Simulation summary

- Zn2HfO4 in Pbam, (0 1 0) surface, thickness t = 4.8 Å: HSE06 hybrid DFT ionization potential 6.86 eV
- NaN3 in R-3m, (10-10) surface, thickness t = 5.3 Å: LAK ionization potential 4.37 eV
- Ba2CN2I2 in C2/m, (010) surface, 9.5 Å film: HISS ionization potential 5.95 eV
- SrYSe2F in P4/nmm, (101) surface, 7.8 Å film: HSE03 ionization potential 4.50 eV
- ScOCl, I substituting for Cl in a sheet, 1 in 8: DFT (PBEsol) (remark: doubtful) ionization potential 7.10 eV
- RhTaO4 in P2/c, (0 0 1) surface, thickness t = 5.1 Å: r2SCAN+rVV10 ionization potential 5.95 eV
- Fe2Nb2O7 in C2/m, (0 1 0) surface, thickness t = 12.1 Å: HSEsol (remark: doubtful: this k-mesh is coarse for a metal) ionization potential 5.89 eV
- RbSb2Se4 in P-1, (1 1 0) surface, thickness t = 10.6 Å: optPBE-vdW ionization potential 4.74 eV